{"compound": "C", "space_group": "Fd-3m", "system": "Mg interstitial defect (Mg_i), charge -2", "method": "r2SCAN meta-GGA", "distance from Mg to C (the nearest C) [Å]": 1.81, "stretching force constant between Mg and C (the nearest C) [eV/Å²]": 24.3, "distance from Mg to C (the 2nd nearest C) [Å]": 1.83, "stretching force constant between Mg and C (the 2nd nearest C) [eV/Å²]": 23.5, "distance from Mg to C (the 3rd nearest C) [Å]": 1.86, "stretching force constant between Mg and C (the 3rd nearest C) [eV/Å²]": 20.8}